Simulation summary

formula, symmetry, case, method, remark, result, measured
CaGaN (calcium gallium nitride), No. 129, -, r2SCAN+rVV10, -, D_calc 4.37 g/cm³; decomposition energy ΔE_d (compound minus competing phases) -9 meV per atom; E_coh 4.25 eV per atom; DOS at the Fermi level 0.14 per eV per atom, "CaGaN (phase not stated): density = 4.268 g/cm³ (tetragonal, X-ray density)"
Ca3Ni2Sn7, Cmmm, -, "r2SCAN+rVV10, for the best-conducting or the mean polarisation", above a zero of ε1 at 2.21 eV that is too damped to count, lowest plasmon energy (best-conducting or mean polarization) 13.43 eV, -
K2Pd3Se4 (potassium palladium selenide), No. 70, -, HSE, -, calculated VBM–CBM gap 1.5 eV, -
HfTe4, P21/m, -, HSE, -, volume per atom 37 Å3/atom, -
ErCoAl3, Pnma, -, r²SCAN, -, shear modulus G 64 GPa; elastic modulus (E) 159 GPa, -
Sm(OH)2Cl, Pnma, -, G0W0@r2SCAN, 4f levels left out, "calculated E_g^dir (G0W0, no excitonic effects) 7.73 eV", -
LaMnFeGe2, I-4m2, -, r²SCAN, -, ΔH_f -0.5 eV per atom, -
NaInO2 (sodium indium oxide), No. 166, -, r²SCAN, -, volume per atom 12 Å3/atom, -
half-Heusler LiMgBi, No. 216, -, r2SCAN+rVV10, -, shear modulus G 26 GPa; elastic modulus (E) 62 GPa, -
CdGa4As4S, Cm, -, r2SCAN+rVV10, -, volume per atom 23 Å3/atom, -
Ba2FeUO6 (barium iron uranium oxide), No. 225, -, r2SCAN+U, -, "thermal-conductivity-weighted median phonon mean free path Λ_50 at 300 K (Boltzmann transport, r2SCAN with Hubbard U) 7.5 nm; Γ_4ph/Γ_total of heat-carrying phonons at 300 K (r2SCAN+U, BTE) 12.9 %", -
Al2Si2O7, No. 15, -, r²SCAN, -, "lattice contribution to the thermal conductivity along a at 300 K (Boltzmann transport, r2SCAN functional) 21.26 W m-1 K-1; κ_lat,b (300 K, BTE, r2SCAN) 20.09 W m-1 K-1; κ_L along c at 300 K (r2SCAN-BTE) 23.60 W m-1 K-1; phonon mean free path at which the normalized cumulative κ_L reaches 0.5 (BTE with r2SCAN, T = 300 K) 138.8 nm; isotope-pure κ_ph at T = 300 K, averaged over directions (BTE, r2SCAN) 21.87 W m-1 K-1; relative weight of four-phonon processes in the scattering of heat-conducting phonons at 300 K (r2SCAN Boltzmann transport) 8.0 %", -
Ba3Zn2P4, C2/m, -, r²SCAN, -, "phonon mean free path at which the normalized cumulative κ_L reaches 0.5 (BTE with r2SCAN, T = 300 K) 31.6 nm; relative weight of four-phonon processes in the scattering of heat-conducting phonons at 300 K (r2SCAN Boltzmann transport) 6.4 %", -
CaTa2Al4, I4/mmm, spin-orbit: if heavy, "Eliashberg theory (on r2SCAN's linear response, with PBEsol's spin-orbit correction)", -, "T_c (isotropic Migdal–Eliashberg) 0.1 K; r2SCAN superconducting critical temperature from the anisotropic Eliashberg equations with any spin–orbit coupling (SOC) correction applied 0.2 K; electron-phonon coupling constant λ 0.36; ω_log (r2SCAN, with any SOC correction) 20.0 meV; Sommerfeld coefficient γ (r2SCAN, SOC-corrected where applicable) 11.76 mJ/(mol K²); r2SCAN London penetration depth λ_L in the clean limit, including any SOC correction 58 nm", -
1T-SnSeS, -, -, r2SCAN+rVV10, -, D_calc 5.15 g/cm³; decomposition energy ΔE_d (compound minus competing phases) 14 meV per atom; E_coh 3.55 eV per atom, -
VZnAl2, I4/mmm, -, r²SCAN, -, shear modulus G 89 GPa; elastic modulus (E) 215 GPa, -
stannite-type Cu2CdSiTe4, -, -, r2SCAN+rVV10, -, D_calc 5.85 g/cm³; decomposition energy ΔE_d (compound minus competing phases) 8 meV per atom; E_coh 3.24 eV per atom, "density = 5.8811 g/cm³ (tetragonal, calculated from X-ray cell)"
CuAlGeS4, I-4, -, r²SCAN, -, bulk modulus B_0 51 GPa, -
orthorhombic Ca2Si, No. 62, -, r²SCAN, -, D_calc 2.18 g/cm³; decomposition energy ΔE_d (compound minus competing phases) -43 meV per atom; E_coh 3.49 eV per atom, density = 2.12 g/cm³ (X-ray density)
Fe6AlGe, P4/mmm, -, r²SCAN, -, "largest local moment 2.65 μB; μ_0M_s 1.77 T; absolute value of the spin polarization at E_F 26 %; lowest energy among non-FM spin configurations, referenced to FM 114 meV per magnetic atom", -
MgZn2BeO4 (magnesium zinc beryllium oxide), No. 121, -, r²SCAN, -, ΔH_f -2.2 eV per atom, -
MnNi6As (manganese nickel arsenide), No. 123, (110) facet, r2SCAN+rVV10, -, surface energy 2.4 J/m², -
Ca3Al3SbSi2O14, No. 150, -, r²SCAN, -, shear modulus G 50 GPa; elastic modulus (E) 131 GPa, -
Cu2CdSnTeSe3, Cm, -, r2SCAN+rVV10, -, net magnetic moment μ 0.0 μB/atom, -
MgCu2, P63/mmc, -, r²SCAN, -, mean imaginary relative permittivity ε″ due to interband transitions in the 800–2500 nm range 40.7; average 700–1350 nm optical absorption per particle volume for a small spherical nanoparticle in water 1.3 μm² per μm³; average 400–700 nm optical absorption per particle volume for a small spherical nanoparticle in water 21.3 μm² per μm³, -
HfTi5N6 (hafnium titanium nitride), No. 12, -, r²SCAN, -, bulk modulus B_0 287 GPa, -
YScO2(O2), No. 8, -, r²SCAN, -, "mean sound velocity (Debye average) 4.42 km/s; highest acoustic velocity v_max over all propagation directions 8.76 km/s; speed of the slowest acoustic mode in its slowest direction 2.98 km/s; polycrystalline acoustic impedance 35.6 MRayl; κ_min (Cahill, 300 K) 1.31 W m-1 K-1", -
Cd3BeTe4 (cadmium beryllium telluride), No. 215, -, Boltzmann equation in r2SCAN+rVV10, -, "relative coherence contribution to the lattice thermal conductivity at 300 K (BTE, r2SCAN) 2.33 %; r2SCAN Boltzmann-transport lattice thermal conductivity anisotropy (highest/lowest direction) at 300 K 1.00; κ_lat along the lowest-conductivity axis (T = 300 K, BTE, r²SCAN) 4.49 W m-1 K-1; mean ratio of phonon line width to phonon frequency at 300 K (DFT-BTE, r2SCAN) 1.24 %; average κ_L at 300 K (BTE, r2SCAN) 4.49 W m-1 K-1", -
Ti4NbC4 (titanium niobium carbide), No. 87, -, r2SCAN with the coupling to phonons, -, r2SCAN Sommerfeld coefficient 13.38 mJ/(mol K²), -
Ga4GeSb2Te, No. 121, "temperature: 300, grain: 2", HSE, -, "κ_L along the highest-κ_L direction (BTE, HSE06, 300 K) 13.51 W m-1 K-1; HSE06-BTE average κ_lat at 300 K with no isotope scattering 13.31 W m-1 K-1; relative contribution of four-phonon processes to the scattering of heat-carrying modes at 300 K, from the Boltzmann transport equation with HSE06 10.3 %; phonon mean free path at 50% cumulative lattice thermal conductivity at 300 K (BTE, HSE06) 128.0 nm; BTE-calculated a-axis lattice thermal conductivity κ_L at T = 300 K at the HSE06 level 13.51 W m-1 K-1; lattice thermal conductivity along the b axis at 300 K from the Boltzmann transport equation with HSE06 13.51 W m-1 K-1", -
Sr2Fe2O5, Ima2, -, derived from displacements and Berry phases for the dielectric response (r2SCAN+U), -, average polar-mode frequency ⟨ω⟩ 184 cm-1, -
wurtzite GaP, -, -, r²SCAN, -, D_calc 4.13 g/cm³; decomposition energy ΔE_d (compound minus competing phases) 10 meV per atom; E_coh 3.63 eV per atom, "GaP (F-43m): cohesive energy = 697 kJ/mol (heats of formation); GaP (cubic -43m, F-43m): density = 4130 kg/m³"